Simulation summary

optB88-vdW//rev-vdW-DF2 run on reaction cyclo[C(CH2CH3)CH(O)CHCHCHCH]* → PhEt* + O* on Ru(10-11), PhEt: ethylbenzene (remark: the same calculation in rev-vdW-DF2 missed its lab check) finished: activation barrier from the adsorbed reactant = 0.38 eV
transition-state theory on HSE06-D3(BJ)//r2SCAN+rVV10 run on Cl-terminated Si(001)-(2×1) except at the reaction site, reaction SiHCl3(g) → SiHCl2* + Cl* (dissociative adsorption) at the two atoms of one dimer (bare Si and bare Si), surface cell area 2.36 nm² (remark: r2SCAN+rVV10 missed its lab check on barriers) finished: log10 of the rate constant of crossing the barrier in s⁻¹ (from the adsorbed state, 800 °C) = 10.9, log10 of the rate constant of crossing the barrier in s⁻¹ (from the adsorbed state, 1000 °C) = 11.1
CCSD(T)//ωB97X-D3(BJ) run on the gas-phase dissociation SiHFI2 → SiHI2 + F (remark: not checked against measurements) finished: bond dissociation energy at 0 K = 6.33 eV
r2SCAN+rVV10 run on HfO2 in the tetragonal P42/nmc phase with 6.25% cerium substitution on the cation sublattice, in-plane cell vectors of the polar phase's (111) plane scaled by -2% biaxial strain, own orientation of lowest energy, one special quasi-random Hf30Ce2O64 cell (remark: not checked against measurements; the tetragonal cell is distorted, and is tetragonal only on average) finished: mean optical permittivity = 4.77
r2SCAN with HSE06 band edges + a polaron self-interaction correction run on hafnon (hafnium orthosilicate), Al_{Hf} defect (remark: a charge may not be stable; this method missed its lab check on levels) finished: zero phonon line (electron capture at charge 0) = 5.92 eV, relaxation energy (electron capture at charge 0) = 1.21 eV, mean phonon energy (electron capture at charge 0) = 74 meV, lower bound on the Huang Rhys factor (electron capture at charge 0) = 16.5, classical barrier to nonradiative capture (electron capture at charge 0) = 4.56 eV, emission width at 300 K (electron capture at charge 0) = 0.75 eV
rev-vdW-DF2 run on RhCl(PF3) adsorbed on the Rh(111) surface precovered with 2.0 × 10^14 CN/cm², 1.01 nm² surface supercell (remark: this method missed its lab check on clean surfaces) finished: formation energy (against Rh(s), HCl(g), HF(g), PH3(g) and H2(g)) = -3.81 eV, change in adsorption energy from the clean surface (positive if weaker) = -0.61 eV
HSE06 on r2SCAN geometries run on a-InGaZnO (In:Ga:Zn = 5:1:3), O atom (bonded to 2 In and 2 Zn; 2.66 Å from the defect) at an O vacancy holding one H (charge +1; as H on metal; the missing O was bonded to 2 In and 1 Zn; nearest metals In at 2.1 Å, In at 2.1 Å, Zn at 2.2 Å, In at 3.2 Å and Zn at 3.2 Å) (remark: such values missed their lab check; a learned potential made the glass) finished: quadrupole coupling C_Q of ¹⁷O = 3.51 MHz
GGA-PBEsol run on polar orthorhombic (Pca21) HfO2 with C on 3.12% of the cation sites, cell relaxed to zero stress, single Hf31CO64 SQS, all units switched together through Pbcm, oxygen penetrating the cation planes (remark: the same calculation in r2SCAN+rVV10 missed its lab check; real films switch at far lower fields) finished: intrinsic coercive field from the path's steepest slope (forward) = 27.0 MV/cm, intrinsic coercive field from the path's steepest slope (backward) = 33.6 MV/cm
PBEsol on r2SCAN+rVV10 geometries run on free-standing (100) slab of monoclinic (P21/c) ZrO2 with 6 cation layers, HF adsorbed on both faces, 1 per 28 Å² on each (remark: not checked against measurements) finished: surface energy (mean of both faces, relative to the crystal and free HF at 0 K) = 0.39 J/m², energy relative to the bulk monoclinic (P21/c) phase and free HF at 0 K = 112.4 meV per cation, energy change from the bare film (per HF taken up, negative if favorable) = -2.086 eV
RPBE + Boltzmann transport with electron-phonon scattering run on beta1-divanadium hydride, short axis b, intermediate axis a, long axis c (remark: the same calculation in r2SCAN missed its lab check on Hall coefficients for a constant mean free path; the lattice has imaginary phonons at 295 K in one or more functionals) finished: ordinary weak-field Hall coefficient at 295 K (negative if electron-like) (averaged over directions) = 1.83 ×10⁻¹⁰ m³/C, phonon-limited Hall mobility at 295 K (from the means over directions) = 6.1 cm²/(V s)
r2SCAN on r2SCAN+rVV10 geometries run on aminated monoclinic HfO2(001), with 3.8 bridging NH2 and 3.8 bridging OH per nm², C atom (in C5H7O2; bonded to O and 2 C; one of 2 alike) of reacted acetylacetone (enol) (split into C5H7O2 (on Hf) and H (on N)), coverage 0.95 per nm² (remark: the surface is metastable, as it has a lower form; other products may be lower) finished: Bader charge of C (ground state) = 0.63 e, range of the initial-state C 1s shifts over the like atoms (highest less lowest) = 0.12 eV
harmonic transition-state theory on r2SCAN+rVV10//rev-vdW-DF2 run on surface reaction CH2CHC(O)CHCHCCH_ads → CHCHC(O)CHCHCCH_ads + H_ads on single-crystal Mo(110) (remark: the same calculation in rev-vdW-DF2 missed its lab check on barriers) finished: log10 of the forward rate constant in s⁻¹ (200 °C) = 7.4, log10 of the forward rate constant in s⁻¹ (300 °C) = 8.3, log10 of the forward rate constant in s⁻¹ (400 °C) = 9.0, log10 of the backward rate constant in s⁻¹ (300 °C, per site at unit coverages) = 1.9, log10 of the reaction probability per collision from the gas (300 °C) = 0.0
r2SCAN+rVV10 run on AlN(10-10), with one OH on each top Al and one H on each top N, after adsorbing 4.3 HF per nm², 0.93 nm² cell (remark: a rebuilt layer, which a real surface needn't reach; the starting surface has a lower form) finished: mean Bader charge before the modification (surface Al bonded to 1 F of the added atoms) = 2.52 e, mean Bader charge after the modification (surface Al bonded to 1 F of the added atoms) = 2.54 e, mean length of the intact back bonds to N before the modification (surface Al bonded to 1 F of the added atoms) = 1.892 Å, mean length of the intact back bonds to N after the modification (surface Al bonded to 1 F of the added atoms) = 1.908 Å
r2SCAN-D4//ωB97X-D3(BJ) run on the gas-phase dissociative ionization e⁻ + PbO → Pb + O⁺ + 2 e⁻ (remark: not checked against measurements; an atom's spin-orbit lowering may be too small) finished: thermochemical threshold energy at 0 K = 17.79 eV
HSE06 + transition-state theory with r2SCAN prefactors run on an O vacancy holding two H in amorphous In-Ga-Zn oxide (In:Ga:Zn = 3:2:1), mean over sites (remark: a learned potential made the glass; not checked against measurements; in r2SCAN it would probably ionise first at some sites; a larger cell would probably lower r2SCAN's barrier at some sites) finished: log10 of the lowest-barrier hop's rate per second (charge 0, from two H on metals to H2, at 100 °C) = -4.6, log10 of the lowest-barrier hop's rate per second (charge 0, from two H on metals to H2, at 250 °C) = 0.4, log10 of the lowest-barrier hop's rate per second (charge 0, from two H on metals to H2, at 400 °C) = 3.2
optB88-vdW//rev-vdW-DF2 run on Al(N(CH3)2)3Cl adsorbed on Al-terminated γ-TiAl(110) (remark: the same calculation in rev-vdW-DF2 missed its lab check) finished: formation energy (against Al(s), CH4(g), NH3(g), HCl(g) and H2(g)) = 0.26 eV
r2SCAN+rVV10 run on 4H-SiC(000-1), otherwise H-terminated, reaction SiHCl(g) → SiHCl* (addition to dangling bonds; one Si atom bonds to the bare site) at a bare C atom, H adsorbed on a neighbouring C atom, 0.98 nm² slab cell finished: length of the new Si-C bond in the product = 1.85 Å
r²SCAN run on WC [P-6m2], H migration by the interstitial mechanism, at the highest saddle for diffusion along [001], H next to 1 C finished: vibrational energy ħω of H in the fixed host (lower of two modes across the path) = 95 meV, vibrational energy ħω of H in the fixed host (higher of two modes across the path) = 235 meV
HSE06 run on alpha-quartz SiO2 [P3221], Fe on Si's site, charge -1, spin 5/2, about C2 symmetry, nucleus: O with 2 Si at 1.61 to 1.63 Å, 4.31 Å from the atom with the most spin, mean of 2 alike finished: isotropic ¹⁷O hyperfine coupling a = -0.35 MHz, axial ¹⁷O hyperfine coupling b (A∥ = a + 2b) = -0.26 MHz, quadrupole coupling eQVzz/h of ¹⁷O = -5.06 MHz, field-gradient asymmetry η = 0.28, net spin on the atom (in its Voronoi cell) = 0.005 electrons, net p spin on the atom (in its PAW sphere) = 0.004 electrons
optB88-vdW//r2SCAN+rVV10 run on a-Al2O3 (7.2 OH/nm²), full inhibitor layer of (dimethylamino)dimethyl(octyl)silane (bound by SiMe2(nOct)(NMe2) + H* → SiC10H23* + C2H7N), grafting density 2.7 molecules/nm², 1.11 nm² simulation cell (remark: r2SCAN+rVV10 missed its lab check on layers' densities and losses; one patch of a glass that a learned potential made; the slab has a lower form) finished: mean reaction energy per molecule = -1.61 eV, reaction energy of putting back the most weakly held molecule = -1.54 eV
r²SCAN run on a-InGaZnO (In:Ga:Zn = 1:1:4), O atom (bonded to 2 In, 1 Ga and 1 Zn; 3.06 Å from the defect) at interstitial H (charge -1; as H on metal; nearest metals Zn at 1.6 Å, Zn at 1.8 Å, In at 2.9 Å, Zn at 3.0 Å and In at 3.3 Å) (remark: not checked against measurements; a learned potential made the glass; usually not the lowest form at this charge; without the cell's charged background, about 0.2 eV higher per unit of positive charge; with the core hole its sign may differ) finished: initial-state O 1s binding-energy shift (relative to its element's mean in the defect-free film) = 0.26 eV, initial-state O 1s binding-energy shift (relative to the same atom without the defect) = -0.23 eV
LAK on r2SCAN geometries run on amorphous In-Zn oxide (In:Zn = 1:5), In atom (with a share of the trapped electrons; neighbours O at 2.13, 2.14, 2.14 and 2.21 Å; nearest metal Zn at 2.66 Å; 2.18 Å from the defect) at an O vacancy (charge 0; the missing O was bonded to 1 In and 3 Zn; nearest metals Zn at 1.6 Å, Zn at 1.7 Å, In at 2.2 Å, Zn at 2.6 Å and Zn at 3.1 Å) (remark: such values missed their lab check, which had only other elements; a learned potential made the glass; the sign means little, as η is near 1) finished: quadrupole coupling C_Q of ¹¹⁵In = -130 MHz, field-gradient asymmetry η = 0.99
PBE0-D3(BJ)//ωB97X-D3(BJ) run on electron-impact cracking of MoF6 gas to MoF5⁺ + F + 2e⁻ (remark: not checked against measurements) finished: thermochemical threshold energy at 0 K = 13.67 eV
ωB97M-V/SMD//B3LYP-D4 run on aqueous oxidation of the Si-Si bond of Si(SiH3)(CH3)(OH)-SiH3 (a cluster model of silicon with carbon) by H2O2, reactants plus 3 explicit H2O, etchant conc. 1 M, multistep oxidative route (remark: this method missed its lab check) finished: gas-phase electronic part of the Gibbs energy barrier at 25 °C = 6.0 kJ/mol, continuum solvation part of the Gibbs energy barrier at 25 °C = 53.1 kJ/mol, zero-point part of the Gibbs energy barrier at 25 °C = 2.8 kJ/mol, thermal enthalpy part of the Gibbs energy barrier at 25 °C = -3.8 kJ/mol, entropic (-TΔS) part of the Gibbs energy barrier at 25 °C = 61.1 kJ/mol